{"formula": "amorphous InGaZnO4 of low density (5.24 g/cm³)", "case": "nearest metal to an H on metal at an O vacancy holding one H (charge -1; with two electrons trapped on metals)", "xc": "HSE06 ΔSCF on r2SCAN geometries", "remark": "not checked against measurements; a learned potential made the glass; some sites may ionize in a larger cell; most sites are probably less stable than at charge +1", "intersite spread in the chemical shift of the Zn 2p photoelectron binding energy (1σ, restricted to the 8 sites where that atom is Zn) [eV]": 0.38}